First-principles data

When La5Ag3 (I4/mcm, No. 140) is calculated with r2SCAN, the shear modulus μ is 7 GPa and the modulus of elasticity is 21 GPa.
When CuZnP2O7 (C2, No. 5) is calculated with r2SCAN+U, the volume is 10.8 Å³ per atom.